Computed values

tetragonal CrCl2 [P-4m2] | r2SCAN+rVV10 (remark: the magnetic order is undecided) | net spin moment: 1.33 μB per atom
cubic Y3ScH [Pm-3m] | r2SCAN+rVV10 | calculated density: 4.32 g/cc | energy of cohesion: 4.03 eV/atom | density of states at the Fermi level: 1.256 per eV per atom
hexagonal La5Sb3Br [P63/mcm] | r2SCAN+rVV10 | net spin moment: 0.00 μB per atom
gallium-doped silicon grown at 700 °C with a dopant concentration of 10^20.25 cm⁻³ | VASP (PBEsol with hybrid band edges) | log₁₀(p/cm⁻³): 20.22 | acceptor energy level: 0.0431 eV | supersaturation in energy terms: 0.538 eV